{"formula": "monoclinic hafnium oxide", "case": "Ru_{Hf}, charge -3, spin 1/2, about C1 symmetry, nucleus: Ru with 4 O at 2.02 to 2.13 Å and 1 Hf at 2.67 Å, part of the defect and with the most spin", "xc": "HSE06", "remark": "transition-metal guests' couplings missed their lab check; this charge is never the stable one; the orbital term is left out, and may be large", "principal ¹⁰¹Ru hyperfine coupling constant of smallest magnitude [MHz]": -122, "A(¹⁰¹Ru) principal component of intermediate magnitude [MHz]": -146, "principal component of the ruthenium-101 hyperfine interaction with the greatest magnitude [MHz]": -207, "core-polarization part of the isotropic ¹⁰¹Ru hyperfine coupling [MHz]": 18.3}